Computed values

HSE run on theta-Al2O3 (C2/m), Hf on Al's site next to a vacancy of Al, charge -1, spin 1/2, on the Al site with 4 O at a mean 1.77 Å and the Al site with 6 O at a mean 1.93 Å, about Cs symmetry, nucleus: O with 4 Al at 1.80 to 2.07 Å, 2.62 Å from the atom with the most spin, mean of 2 alike finished: integrated p spin density inside the atomic PAW sphere = 0.027 electrons